First-principles data

PBEsol on r2SCAN+rVV10 geometries gives TiO$_{2}$:Al (rutile, 2 Al_Ti + 1 V_O in 8 f.u.) (lowest-energy arrangement considered, +1% biaxial epitaxial strain, (100) film, SG P1, axes as in ideal rutile) (remark: not checked against measurements) a mean Al Born charge Z* parallel to a of 3.42 e, a mean Born effective charge Z*$_{bb}$ of Al of 3.49 e, an average c-axis Born charge of aluminum of 3.51 e, a mean Ti Born charge Z* parallel to a of 5.11 e, a mean Born effective charge Z*$_{bb}$ of Ti of 5.25 e and an average c-axis Born charge of titanium of 6.35 e.